Calculated properties

| Compound | Case | Method | Remark | Defect's deepest level by HSE06, from the nearer band edge [eV] | Dopant donor level below the conduction-band bottom, by HSE06 [eV] |
|---|---|---|---|---|---|
| monoclinic Ga2O3 | F on the O site | a hydrogen-like model (on r2SCAN's band mass) | a hydrogen-like estimate | 0.03 | 0.03 |